Simulation summary

Compound, System, Functional, Remark, Fraction of reflected electrons with conserved in-plane wavevector, Share of reflected electrons that change band
"fcc Rh(100) with 7.8 C atoms per nm², deposited at random and annealed", "mean of 2 samples, 116 Å² surface cell", DFT-r2SCAN, not checked against measurements, 0.50, 0.36
"hcp ruthenium (11-20) surface with 3.8 oxygen atoms per square nanometer, deposited at random sites and annealed", "2 structures sampled and averaged, surface repeat unit of 80 Å²", DFT-r2SCAN, not checked against measurements, 0.60, 0.50
"face-centered cubic Cu(111) with randomly deposited, annealed H at an areal density of 7.9 atoms/nm²", "2 structures sampled and averaged, surface repeat unit of 89 Å²", DFT-r2SCAN, not checked against measurements, 0.16, 0.00
face-centred cubic aluminum (111) surface carrying one oxygen adatom per surface cell, surface unit cell of area 111 Å², DFT-r2SCAN, not checked against measurements, 0.72, 0.05
fcc Ir(100) roughened by a half-monolayer strip of its own atoms between two straight steps, "steps about 13.6 Å apart, 74 Å² surface cell", DFT-r2SCAN, not checked against measurements, 0.38, 0.32